First-principles data

1. diamond cubic Si in Fd-3m, Ti in an interstitial position, charge +1, spin 3/2, about Td symmetry, nucleus: Si with 4 Si at 2.35 to 2.42 Å and 1 Ti at 2.77 Å, 2.77 Å from the atom with the most spin, mean of 6 alike: HSE (remark: the isotropic part lacks core polarization) ²⁹Si principal hyperfine coupling constant (smallest in magnitude) 3.97 MHz, intermediate-magnitude principal value of the ²⁹Si hyperfine tensor 4.02 MHz, ²⁹Si principal hyperfine coupling constant of largest magnitude -6.12 MHz
2. beta-Si3N4, O in an interstitial position complexed with C incorporated on the N sublattice, charge 0, spin 1/2, on the N site with 3 Si at a mean 1.74 Å, about Cs symmetry, nucleus: Si with 4 N at 1.73 to 1.74 Å, 4.81 Å from the atom with the most spin, mean of 2 alike: HSE (remark: the isotropic part lacks core polarization) ²⁹Si principal hyperfine coupling constant (smallest in magnitude) -4.46 MHz, intermediate-magnitude principal value of the ²⁹Si hyperfine tensor -4.56 MHz, ²⁹Si principal hyperfine coupling constant of largest magnitude -6.28 MHz